First-principles data

| Compound | Space group | Case | Functional | Remark | Result |
|---|---|---|---|---|---|
| tetragonal LuNi4As2 | P4_2/mnm | crystal structure from r2SCAN | PBEsol + Boltzmann transport with a constant mean free path | the same calculation in r2SCAN missed its lab check; the mean Hall coefficient's sign depends on the scattering that is assumed; so anisotropic that a polycrystal's value can lie far from the mean | ordinary RH (B ∥ a, B → 0, 295 K) -2.11 ×10⁻¹⁰ m³/C; RH (ordinary, B → 0, B ∥ c, T = 295 K, negative if electron-like) 1.39 ×10⁻¹⁰ m³/C; ordinary Hall coefficient R0 in the weak-field limit at 295 K, averaged over directions (negative for electron-like carriers) -0.944 ×10⁻¹⁰ m³/C |
| amorphous HfO2 surface with an OH density of 6.7 nm⁻² | - | reaction Hf(NMe2)4 → HfC8H24N4(H)* (in which the surface's O-H bond parts, with what it took from the surface in brackets; Hf(NMe2)4 = tetrakis(dimethylamido)hafnium) at a full inhibitor layer of CF3COOH (bound by CF3COOH + OH* → C2O2F3* + H2O; 4.2 per nm²), less one molecule per cell,, 10 Pa gas pressure, 1.19 nm² cell | transition-state theory on optB88-vdW//r2SCAN+rVV10 | not checked against measurements; from a constrained structure, not a true saddle; one patch of a glass that a learned potential made; with estimated vibrations | decadic logarithm of the rate coefficient in s⁻¹ for reaction out of the adsorbed state at 250 °C 8.8 |
| freestanding (100)-oriented antipolar Pbca ZrO2 thin film with a thickness of 5 cation layers | - | bare slab, Miller indices for a 10.1 × 5.3 × 5.1 Å cell | LDA on r2SCAN+rVV10 geometries | not checked against measurements; it may have no barrier to the lower form; only metastable | surface formation energy (mean of both faces) 2.12 J m⁻²; ΔE_tot w.r.t. the bulk P21/c phase 734.1 meV per cation; size of the vacuum-level shift from one face to the other 0.05 eV |
| a 3-atom Ti cluster on Co(0001) | - | lowest form found, unreacted with the surface | RPBE | the same calculation in r2SCAN+rVV10 missed its lab check | average adatom–adatom binding energy per atom of the cluster, isolated-adatom reference (positive = attractive) 0.02 eV; E_(N−1) + E1 − EN (adsorbed clusters and isolated adatom) 0.17 eV; formation energy per metal atom (reference: bulk metal) 0.00 eV; cluster binding energy per atom with respect to atoms in vacuum (> 0 if bound) 4.81 eV |
| cyclo[C(CCH)CCHCHCH] adsorbed on Al/Co-terminated CoAl(110) | - | - | RPBE//rev-vdW-DF2 | the same calculation in rev-vdW-DF2 missed its lab check | formation energy relative to CH4(g) and H2(g) 9.91 eV |
| cubic Cu | Fm-3m | Cl trapped at a vacancy, Cl coordinated by 12 Cu, vacancy formation energy included, Cl referenced to gas-phase Cl2 | PBEsol on rescaled r2SCAN geometries | not checked against measurements | solution energy without ZPE correction 1.63 eV; impurity solution energy after r2SCAN zero-point correction 1.63 eV |
| isolated Rh adatom at a close-packed step edge of Ta(110) | - | - | r2SCAN+rVV10 | this method missed its lab check on barriers; the slab's magnetism may be an artefact | Ea for hopping along the step foot 0.556 eV |
| hydrogen interstitial (H_i) in a-In-Ga-Zn-O with In:Ga:Zn = 5:1:6 | - | 162-atom model no. 1 | DD-PBE0 + transition-state theory with r2SCAN prefactors | a learned potential made the glass; the activation energy is too high, to judge by measurements | log10(D [cm²/s]) (q = +1, T = 100 °C) -16.1; log10(D [cm²/s]) (q = +1, T = 200 °C) -12.9; log10(D [cm²/s]) (q = +1, T = 300 °C) -10.9; log10(D [cm²/s]) (q = +1, T = 400 °C) -9.4 |
| gas-phase reaction Ru(C6H6) + Si(OH)4 → RuH(OSi(OH)3)(C6H6) | - | second reactant: a molecular model of a silanol, in a model with no Si-H; surface modeled: silica | transition-state theory with Eckart tunneling on PW6B95-D3(BJ)//ωB97X-D3(BJ) (ωB97X-V for some structures) | not checked against measurements; another of the model's groups binds in the highest saddle, which may lie too low; needs a change of spin, so may be far slower; overstated, as the saddle lies below the reactants | log10(k∞/cm³ molecule⁻¹ s⁻¹) at 100 °C on the singlet surface -12.8; log10(k∞/cm³ molecule⁻¹ s⁻¹) at 200 °C on the singlet surface -13.4; log10(k∞/cm³ molecule⁻¹ s⁻¹) at 300 °C on the singlet surface -13.8; log10(k∞/cm³ molecule⁻¹ s⁻¹) at 400 °C on the singlet surface -14.0 |
| one Cs atom on free-standing monolayer 1H-WSe2 with two Se vacancies, one in each face and as close as they can be | - | at the transition state for passing through | r2SCAN+rVV10 | - | magnitude of z relative to the sheet midplane 0.83 Å; Bader charge of Cs 0.72 e; m_Hirshfeld(Cs) 0.02 μB; total magnetisation 1 μB; nearest-neighbor Cs–W distance 3.40 Å; nearest-neighbor Cs–Se distance 3.52 Å |
| the gas-phase reaction W(CO)3 → W(CO)2 + CO | - | - | a collision-limit estimate on CCSD(T)//PBE0-D3(BJ) | not checked against measurements | log10 of the upper-bound first-order rate constant (s⁻¹) in the high-pressure limit at 200 °C -10.3; log10 of the upper-bound first-order rate constant (s⁻¹) in the high-pressure limit at 300 °C -5.2; log10 of the upper-bound first-order rate constant (s⁻¹) in the high-pressure limit at 400 °C -1.6 |
| In-Ga-O in the amorphous phase (In:Ga at. ratio 2:1) | - | In atom (bonded to 5 O; 3.10 Å from the defect) at interstitial H (charge +1; as a hydroxyl; nearest metals Ga at 2.5 Å, Ga at 2.6 Å, In at 2.7 Å, In at 2.8 Å and In at 2.9 Å) | r²SCAN | such values missed their lab check, which had only other elements; a learned potential made the glass | C_Q (e²qQ/h) of ¹¹⁵In -293 MHz; asymmetry parameter of the nuclear quadrupole interaction 0.57 |